DFT results

gas-phase oxidative addition Rh(EtCp)(CO) + Si2H6 → Rh(EtCp)(SiH3)2(CO) / ωB97M-V//ωB97X-D3(BJ) (remark: this method missed its lab check on transition metals' reaction enthalpies) / ΔH_rxn at 298 K -262.3 kJ mol⁻¹ / free enthalpy of reaction ΔrG at 100 °C and 1 bar -193.4 kJ mol⁻¹ / free enthalpy of reaction ΔrG at 200 °C and 1 bar -174.5 kJ mol⁻¹ / free enthalpy of reaction ΔrG at 300 °C and 1 bar -155.7 kJ mol⁻¹ / free enthalpy of reaction ΔrG at 400 °C and 1 bar -136.9 kJ mol⁻¹